DFT results

With r2SCAN+rVV10, we obtain for Rb4Hf3S14 (space group C2/c) a mn* at 15° to the bc-plane normal of 0.56 mₑ, an electron effective mass along b of 18 mₑ and a me* (15° from [001]) of 26 mₑ.
Calculations on Li3MnSiO4(CO3) (space group P21/m, no. 11) with r2SCAN+U yield an electron effective mass along b of 2.8 mₑ, a mn* at 15° to the bc-plane normal of 29 mₑ and a me* (15° from [001]) of 42 mₑ.
With r2SCAN+rVV10, we obtain for CsMnCmSe3 (space group Cmcm, no. 63) an electron effective mass along c of 2.4 mₑ, an electron effective mass along [100] of 4.5 mₑ and an electron effective mass along b of 18 mₑ.
With r2SCAN, we obtain for In2HfTeO8 (space group Cmmm, no. 65) an electron effective mass along c of 0.30 mₑ, an electron effective mass along [100] of 0.34 mₑ and an electron effective mass along b of 0.44 mₑ.
With r2SCAN+rVV10, we obtain for Cd(NO3)(OH)·H2O (space group Pbca, no. 61) an electron effective mass along c of 2.8 mₑ, an electron effective mass along [100] of 7.3 mₑ and an electron effective mass along b of 7.7 mₑ.
Calculations on CaZrGeO5 (space group C2/c) with r2SCAN yield an electron effective mass along b of 0.50 mₑ, an electron m* at 5° relative to [101] of 0.56 mₑ and an electron m* at 10° relative to [10−1] of 0.67 mₑ.
With r2SCAN, we obtain for SrCaSn2O6 (space group Pmn21, no. 31) an electron effective mass along b of 0.36 mₑ, an electron effective mass along [100] of 0.41 mₑ and an electron effective mass along c of 0.43 mₑ.
With r2SCAN, we obtain for beta-beryllium oxide an in-plane electron effective mass m*ab of 0.62 mₑ and an electron effective mass along c of 0.55 mₑ.
With r2SCAN+rVV10, we obtain for CsH2ICl8 (space group P-1) an electron m* at 5° relative to [1−10] of 0.72 mₑ, an electron m* at 6° relative to [110] of 3.7 mₑ and an electron effective mass me* at 4° from the (001) normal of 16 mₑ.
With r2SCAN, we obtain for mercury(II) tellurite (space group P-1, no. 2) a mn* at 23° to the bc-plane normal of 0.78 mₑ, a conduction-band effective mass at 19° to the b direction of 0.94 mₑ and a me* (12° from [001]) of 1.9 mₑ.
Calculations on EuSn3I8 (space group R-3m) with r2SCAN+rVV10 yield an in-plane electron effective mass m*ab of 0.28 mₑ and an electron effective mass along c of 12 mₑ.
Calculations on RbTlHfS3 (space group P21/m, no. 11) with r2SCAN+rVV10 yield an electron effective mass along b of 0.36 mₑ, a me* (4° from [001]) of 3.3 mₑ and a mn* at 4° to the bc-plane normal of 8.5 mₑ.
With r2SCAN, we obtain for lead iodate (space group P21/c, no. 14) an electron effective mass me* at 6° from the (001) normal of 0.84 mₑ, a me* at 6° from a of 1.7 mₑ and an electron effective mass along b of 2.4 mₑ.
Calculations on HfNb(PO4)3 (space group R3c) with r2SCAN yield an in-plane electron effective mass m*ab of 3.5 mₑ and an electron effective mass along c of 3.0 mₑ.
Calculations on CaCuP2O7 (space group P-1, no. 2) with r2SCAN yield a me* at 20° from the (010) plane normal of 47 mₑ.
With r2SCAN+U, we obtain for Sr2VWO6 (space group C2/m, no. 12) an electron effective mass perpendicular to the ab plane of 0.40 mₑ and an electron effective mass along b of 3.1 mₑ.
Calculations on Cd4Te2SeS (space group I-42m, no. 121) with r2SCAN+rVV10 yield an in-plane electron effective mass m*ab of 0.11 mₑ and an electron effective mass along c of 0.11 mₑ.
Calculations on CuScSnSe2S (space group Cmcm, no. 63) with r2SCAN yield an electron effective mass along [100] of 0.53 mₑ, an electron effective mass along b of 0.58 mₑ and an electron effective mass along c of 1.6 mₑ.
With r2SCAN+U, we obtain for Cr2TiO5 (space group C2/c, no. 15) an electron effective mass along c of 1.4 mₑ and an electron effective mass along b of 3.3 mₑ.
With r2SCAN, we obtain for Sr3ScIrO6 (space group R-3c, no. 167) an in-plane electron effective mass m*ab of 5.6 mₑ and an electron effective mass along c of 0.58 mₑ.
Calculations on CsCuF6 (space group R-3m, no. 166) with r2SCAN yield an in-plane electron effective mass m*ab of 3.4 mₑ and an electron effective mass along c of 11 mₑ.
Calculations on RbHg3F7 (space group C2/m) with r2SCAN yield an electron effective mass along b of 0.40 mₑ, an electron m* at 10° relative to [10−1] of 0.46 mₑ and an electron m* at 3° relative to [101] of 0.48 mₑ.
With r2SCAN+rVV10, we obtain for La2AuAlSe5 (space group Cmc21, no. 36) an electron effective mass along [100] of 0.57 mₑ, an electron effective mass along c of 0.91 mₑ and an electron effective mass along b of 21 mₑ.
With r2SCAN+rVV10, we obtain for Rb3KAu2Bi2 (space group Pm, no. 6) an electron effective mass along b of 0.25 mₑ, a mn* at 4° to the bc-plane normal of 0.45 mₑ and a me* (4° from [001]) of 0.51 mₑ.